Simulation summary

At the DFT-PBEsol level, PdPtAu2Cu2In2 (space group C222) shows a mean distance from Pd to its 12 nearest neighbours of 2.811 Å.

At the DFT-PBEsol level, PdAu (space group Cm) shows a mean distance from Pd to its 12 nearest neighbours of 2.812 Å and a mean distance from Au to its 12 nearest neighbours of 2.816 Å.